Calculated properties

compound & space group & case & functional & result \\
\hline
YHgO$_6$I & P312, trigonal & fixed AcHgO$_6$I cell & DFT-PBEsol & lowest optical phonon at the zone centre (negative if imaginary) 36.08 cm⁻¹ \\
monoclinic WO$_3$ & P2$_1$/c, monoclinic & under uniaxial strain of +2% in the [010] direction & PET-MAD-S 1.6 (machine-learned potential) & lowest optical phonon at the zone centre (negative if imaginary) 32.38 cm⁻¹ \\
Rh2CoNi & C2/m & - & SevenNet-l3i5 (machine-learned potential) & lowest optical phonon at the zone centre (negative if imaginary) 80.28 cm⁻¹ \\
NiAuTe & F$\bar{4}$3m, cubic & fixed NiCuTe cell & DFT-r2SCAN & lowest optical phonon at the zone centre (negative if imaginary) 138.3 cm⁻¹ \\
ScPdAs & F$\bar{4}$3m, cubic & - & SevenNet-l3i5+D3(BJ) (machine-learned potential) & lowest optical phonon at the zone centre (negative if imaginary) 175.4 cm⁻¹ \\
YTaGe & P4/nmm, tetragonal & - & HISS & lowest optical phonon at the zone centre (negative if imaginary) 118.4 cm⁻¹ \\
Mo$_2$TaVC$_2$ & Cm, monoclinic & - & PET-OMat-S (machine-learned potential) & lowest optical phonon at the zone centre (negative if imaginary) 135.4 cm⁻¹ \\
Al$_2$Se$_5$ & I4/m, tetragonal & under uniaxial strain of +2% in the [100] direction & DFT-r2SCAN & lowest optical phonon at the zone centre (negative if imaginary) 81.54 cm⁻¹; mean electronic relative permittivity 7.969; long-wavelength refractive index (mean over directions) 2.823 \\